Calculations on TiHfSi4 (F222) with PET-MAD-S 1.6 (machine-learned potential) yield a G_Hill of 94.79 GPa and a Hill-averaged Young's modulus of 229.9 GPa.
With MACE-MPA-0 (machine-learned potential), we obtain for TaNb3C3 (R3m) a G_Hill of 73.88 GPa, a Hill-averaged Young's modulus of 203.8 GPa, a single-crystal elastic constant C11 of 483.9 GPa, a single-crystal elastic constant C12 of 195.5 GPa, a single-crystal elastic constant C13 of 189.9 GPa and a single-crystal elastic constant C33 of 417.7 GPa.
Calculations on Co₂Pt₂GeSi₃ (No. 6) with MACE-MPA-0 (machine-learned potential) yield a G_Hill of 79.75 GPa and a Hill-averaged Young's modulus of 208.5 GPa.
Calculations on SnGe₇ (No. 215) with PET-OMAD-S (machine-learned potential) yield a G_Hill of 33.74 GPa, a Hill-averaged Young's modulus of 85.03 GPa, a single-crystal elastic constant C11 of 91.54 GPa, a single-crystal elastic constant C12 of 42.83 GPa, a single-crystal elastic constant C44 of 41.97 GPa and a polycrystalline Poisson's ratio ν (Hill average) of 0.260.
With MACE-MPA-0 (machine-learned potential), we obtain for BeSnCTe (No. 24) a G_Hill of 19.89 GPa, a Hill-averaged Young's modulus of 53.92 GPa, a polycrystalline Poisson's ratio ν (Hill average) of 0.356, a longitudinal sound speed in the polycrystalline material of 3.919 km/s, a polycrystalline shear wave velocity of 1.855 km/s and a θ_D from elastic constants of 232.0 K.
With GFN1-xTB (tight binding), we obtain for Ag3ClBr2 (P-3m1) a G_Hill of 9.17 GPa, a Hill-averaged Young's modulus of 26.10 GPa, a single-crystal elastic constant C11 of 70.98 GPa, a single-crystal elastic constant C12 of 49.15 GPa and a single-crystal elastic constant C13 of 52.89 GPa.
Calculations on Ti₄CN₃ (No. 12) with PET-OMat-S (machine-learned potential) yield a G_Hill of 172.5 GPa and a Hill-averaged Young's modulus of 424.5 GPa.
With MACE-MPA-0 (machine-learned potential), we obtain for PdCoSi2 (P21/m) a G_Hill of 67.93 GPa and a Hill-averaged Young's modulus of 179.1 GPa.
With CHGNet 0.3.0 (machine-learned potential), we obtain for Ag (No. 225) a G_Hill of 16.84 GPa, a Hill-averaged Young's modulus of 46.96 GPa, a single-crystal elastic constant C11 of 87.57 GPa, a single-crystal elastic constant C12 of 66.98 GPa, a single-crystal elastic constant C44 of 23.43 GPa and a polycrystalline Poisson's ratio ν (Hill average) of 0.394. Measurements on it find a shear modulus of 27 GPa (isotropic), a Young's modulus of 83 GPa (bulk reference value), a C11 of 124 GPa (A1, single crystal, 298 K, adiabatic), a C12 of 93.4 GPa (fcc, 298 K), a C44 of 44 GPa (fcc, single crystal) and a Poisson's ratio of 0.37 (fcc, annealed).
Calculations on CdSe (No. 225) (initial structure: rock salt) with PBE+D3(BJ) yield a G_Hill of 31.12 GPa, a Hill-averaged Young's modulus of 81.14 GPa, a single-crystal elastic constant C11 of 124.4 GPa, a single-crystal elastic constant C12 of 41.09 GPa, a single-crystal elastic constant C44 of 25.57 GPa and a polycrystalline Poisson's ratio ν (Hill average) of 0.304. In the lab, CdSe (P63mc) shows a shear modulus of 15.3 GPa, a Young's modulus of 50 GPa and a Poisson's ratio of 0.37.
Calculations on Hg₃SSeTe (No. 156) with PBEsol yield a G_Hill of 14.08 GPa, a Hill-averaged Young's modulus of 38.53 GPa, a single-crystal elastic constant C11 of 68.34 GPa, a single-crystal elastic constant C12 of 42.08 GPa, a single-crystal elastic constant C13 of 34.77 GPa and a single-crystal elastic constant C33 of 79.77 GPa.
With GFN1-xTB (tight binding), we obtain for Al₄PAs₃ (No. 25) a G_Hill of 30.49 GPa, a Hill-averaged Young's modulus of 79.58 GPa, a polycrystalline Poisson's ratio ν (Hill average) of 0.305, an estimated Vickers hardness (empirical correlation) of 4.603 GPa, a longitudinal sound speed in the polycrystalline material of 5.571 km/s and a polycrystalline shear wave velocity of 2.950 km/s.
With PBE, we obtain for In₄P₃N (No. 215) a G_Hill of 32.62 GPa, a Hill-averaged Young's modulus of 84.55 GPa, a single-crystal elastic constant C11 of 98.59 GPa, a single-crystal elastic constant C12 of 54.28 GPa, a single-crystal elastic constant C44 of 42.29 GPa and a polycrystalline Poisson's ratio ν (Hill average) of 0.296.
With r2SCAN, we obtain for SnSi2 (I-4m2) a G_Hill of 48.70 GPa, a Hill-averaged Young's modulus of 119.4 GPa, a single-crystal elastic constant C11 of 144.3 GPa, a single-crystal elastic constant C12 of 24.46 GPa and a single-crystal elastic constant C13 of 48.62 GPa.
With PBE, we obtain for ScZnInC₂ (No. 115) a G_Hill of 31.28 GPa, a Hill-averaged Young's modulus of 84.25 GPa, a single-crystal elastic constant C11 of 158.4 GPa, a single-crystal elastic constant C12 of 81.24 GPa and a single-crystal elastic constant C13 of 37.60 GPa.
Calculations on ScAgSTe (Pmm2) with PBEsol yield a G_Hill of 30.91 GPa, a Hill-averaged Young's modulus of 77.88 GPa, a polycrystalline Poisson's ratio ν (Hill average) of 0.260, a longitudinal sound speed in the polycrystalline material of 4.039 km/s, a polycrystalline shear wave velocity of 2.300 km/s and a θ_D from elastic constants of 270.8 K.
Calculations on TaSiC₂ (No. 186) with PET-OMat-S (machine-learned potential) yield a G_Hill of 88.55 GPa, a Hill-averaged Young's modulus of 230.2 GPa, a single-crystal elastic constant C11 of 343.4 GPa, a single-crystal elastic constant C12 of 109.9 GPa, a single-crystal elastic constant C13 of 113.3 GPa and a single-crystal elastic constant C33 of 367.4 GPa.
Calculations on ZnBeSeTe (No. 156) with MACE-MPA-0 (machine-learned potential) yield a G_Hill of 30.03 GPa, a Hill-averaged Young's modulus of 77.15 GPa, a single-crystal elastic constant C11 of 104.8 GPa, a single-crystal elastic constant C12 of 43.43 GPa, a single-crystal elastic constant C13 of 27.82 GPa and a single-crystal elastic constant C33 of 129.2 GPa.
With SevenNet-l3i5 (machine-learned potential), we obtain for WMo₃ (No. 10) a G_Hill of 53.67 GPa and a Hill-averaged Young's modulus of 151.3 GPa.
With MACE-MPA-0 (machine-learned potential), we obtain for Al₂Ru (No. 225) a G_Hill of 31.77 GPa, a Hill-averaged Young's modulus of 87.83 GPa, a single-crystal elastic constant C11 of 149.6 GPa, a single-crystal elastic constant C12 of 111.5 GPa, a single-crystal elastic constant C44 of 44.79 GPa and a polycrystalline Poisson's ratio ν (Hill average) of 0.382.
With r2SCAN, we obtain for CdHgZnS₃ (No. 156) a G_Hill of 19.21 GPa, a Hill-averaged Young's modulus of 52.34 GPa, a single-crystal elastic constant C11 of 90.21 GPa, a single-crystal elastic constant C12 of 47.60 GPa and a single-crystal elastic constant C13 of 46.35 GPa.
Calculations on cubic Laves phase ScAl₂ with PET-OMat-S (machine-learned potential) yield a G_Hill of 71.88 GPa, a Hill-averaged Young's modulus of 169.3 GPa, a single-crystal elastic constant C11 of 186.9 GPa, a single-crystal elastic constant C12 of 37.96 GPa and a single-crystal elastic constant C44 of 70.21 GPa.
Calculations on Ga₄P₂AsSb (No. 111) with LDA yield a G_Hill of 46.29 GPa, a Hill-averaged Young's modulus of 115.2 GPa, a single-crystal elastic constant C11 of 119.0 GPa, a single-crystal elastic constant C12 of 53.20 GPa and a single-crystal elastic constant C13 of 52.89 GPa.
With PET-OMat-S (machine-learned potential), we obtain for NaSi5 (P-421m) a G_Hill of 46.22 GPa, a Hill-averaged Young's modulus of 113.5 GPa, a single-crystal elastic constant C11 of 132.8 GPa, a single-crystal elastic constant C12 of 56.57 GPa, a single-crystal elastic constant C13 of 30.52 GPa and a single-crystal elastic constant C33 of 126.6 GPa.
With PET-OMat-S (machine-learned potential), we obtain for Pd₂PtNiGe₂ (No. 187) a G_Hill of 32.72 GPa, a Hill-averaged Young's modulus of 91.93 GPa, a single-crystal elastic constant C11 of 240.2 GPa, a single-crystal elastic constant C12 of 188.8 GPa, a single-crystal elastic constant C13 of 120.2 GPa and a single-crystal elastic constant C33 of 171.5 GPa.
Calculations on HfSe₂ (No. 205) with PBE+D3(BJ) yield a G_Hill of 33.26 GPa, a Hill-averaged Young's modulus of 89.13 GPa, a relative energy (octahedral 1T polymorph taken as zero) of 292.7 meV atom⁻¹, a polycrystalline Poisson's ratio ν (Hill average) of 0.340, a longitudinal sound speed in the polycrystalline material of 4.140 km/s and a polycrystalline shear wave velocity of 2.038 km/s.
With PET-OMAD-S (machine-learned potential), we obtain for LaY₃Pt₄Bi₄ (No. 8) a G_Hill of 42.64 GPa and a Hill-averaged Young's modulus of 110.5 GPa.
Calculations on Zr₂Hf₃N₅ (No. 139) with PET-OMat-S (machine-learned potential) yield a G_Hill of 132.3 GPa, a Hill-averaged Young's modulus of 336.8 GPa, a single-crystal elastic constant C11 of 414.4 GPa, a single-crystal elastic constant C12 of 208.5 GPa, a single-crystal elastic constant C13 of 118.8 GPa and a single-crystal elastic constant C33 of 506.0 GPa.
Calculations on Li4PdCdIn2 (R3m) with PET-OMAD-S (machine-learned potential) yield a G_Hill of 19.95 GPa, a Hill-averaged Young's modulus of 53.03 GPa, a single-crystal elastic constant C11 of 94.58 GPa, a single-crystal elastic constant C12 of 36.85 GPa, a single-crystal elastic constant C13 of 24.96 GPa and a single-crystal elastic constant C33 of 102.9 GPa.
Calculations on BaSnZr₂O₆ (No. 25) with SevenNet-l3i5 (machine-learned potential) yield a G_Hill of 51.50 GPa, a Hill-averaged Young's modulus of 133.9 GPa, a polycrystalline Poisson's ratio ν (Hill average) of 0.300, a longitudinal sound speed in the polycrystalline material of 5.589 km/s, a polycrystalline shear wave velocity of 2.985 km/s and a θ_D from elastic constants of 399.4 K.
Calculations on PNbO₄ (No. 63) with PBE yield a G_Hill of 78.80 GPa and a Hill-averaged Young's modulus of 195.6 GPa.
Calculations on Ni3AuCu2Sn2 (Pm) with PET-OMat-S (machine-learned potential) yield a G_Hill of 33.29 GPa, a Hill-averaged Young's modulus of 92.30 GPa, a polycrystalline Poisson's ratio ν (Hill average) of 0.386, a longitudinal sound speed in the polycrystalline material of 4.113 km/s, a polycrystalline shear wave velocity of 1.771 km/s and a θ_D from elastic constants of 244.7 K.